bcc Mo(110) / Ca-terminated CrB-type CaSi(010) junction, bottom-to-top order, 15:6 surface-cell match, maximum strain 0.5%, 19° twist between close-packed rows of successive crystals; PBEsol + Landauer transport (remark: the same calculation in r2SCAN missed its lab check on sharp joins of pure metals; an idealized interface; a layer is distorted or partly rebuilt; may not be converged; sensitive to the cell, as the crystal has few channels; a lower structure may exist); Sharvin-corrected specific resistance 10.6 fΩ m²; mean backscattering probability for electrons from the upper CaSi 62.2 %; Landauer conductance per unit area 0.07378 ×10¹⁵ S/m²
planar fault with fault vector ≈ [0.65 -0.62 0.57] obtained by relaxing the 1/2[1 -1 1](2 3 1) APB in CsCl-type OsAl; PBEsol + Landauer transport (remark: the same calculation in r2SCAN missed its lab check on pure metals' clean boundaries; it slid to another displacement vector as it relaxed); Sharvin-corrected specific resistance 1.30 fΩ m²; R̄ 64.2 %; Landauer conductance per unit area 0.4945 ×10¹⁵ S/m²
the Si-terminated fluorite CoSi2(111) / 4 atomic planes of hcp Ti(0001) / Si-terminated fluorite CoSi2(111) junction, listed from the bottom up, matched at 7:12:7 surface cells, strained by up to 1.5%, each crystal's close-packed rows turned from the last one's by 11° then 11°, the two leads aligned; r²SCAN + Landauer transport (remark: this method missed its lab check on sharp joins of pure metals; an idealized interface; a layer is distorted or partly rebuilt); Sharvin-corrected specific resistance 4.67 fΩ m²; R̄ 79.2 %; Landauer conductance per unit area 0.1697 ×10¹⁵ S/m²
the (20-25)[1-210] symmetric tilt grain boundary in hcp Hf; PBEsol + Landauer transport (remark: the same calculation in r2SCAN missed its lab check; a lower structure may exist); Sharvin-corrected specific resistance 1.77 fΩ m²; R̄ 50.5 %; Landauer conductance per unit area 0.2856 ×10¹⁵ S/m²
asymmetric 33.6° grain boundary (-2 -13 5)/(-3 -3 2) (Σ33) in L12 Zr3Al; r²SCAN + Landauer transport (remark: this method missed its lab check on pure metals' clean boundaries; a lower structure may exist; may depend on the cell's size); Sharvin-corrected specific resistance 3.03 fΩ m²; ⟨R⟩ for electrons impinging from the (-2 -13 5) grain 61.2 %; ⟨R⟩ for electrons impinging from the (-3 -3 2) grain 60.0 %; Landauer conductance per unit area 0.2002 ×10¹⁵ S/m²
symmetric tilt grain boundary in hcp Ti with tilt axis [1-210] and grain boundary plane (30-31); PBEsol + Landauer transport (remark: the same calculation in r2SCAN missed its lab check; its magnetic state is unsure); Sharvin-corrected specific resistance 2.44 fΩ m²; R̄ 60.3 %; Landauer conductance per unit area 0.2470 ×10¹⁵ S/m²
CsCl-type RuAl(110) / N-terminated rock-salt TaN(111) (7 atomic planes) / CsCl-type RuAl(110) junction, stack listed bottom to top, 8:12:8 surface unit cells, maximum strain 3%, twist between close-packed rows of successive crystals 7° then 7°; LAK + Landauer transport (remark: the same calculation in r2SCAN missed its lab check on sharp joins of pure metals; an idealized interface; a form of nearly equal energy has another resistance; a layer is distorted or partly rebuilt); Sharvin-corrected specific resistance 34.4 fΩ m²; R̄ 97.9 %; Landauer conductance per unit area 0.02844 ×10¹⁵ S/m²
body-centred cubic Mo(001) / N / body-centred cubic Mo(001) stack with N at 6.7 × 10¹⁴ cm⁻², bottom-to-top order, close-packed directions parallel; r²SCAN + Landauer transport (remark: this method missed its lab check on sharp joins of pure metals; an idealized interface; a lower electronic state may exist; it has moments that may be an artifact); Sharvin-corrected specific resistance 1.22 fΩ m²; R̄ 60.2 %; Landauer conductance per unit area 0.4947 ×10¹⁵ S/m²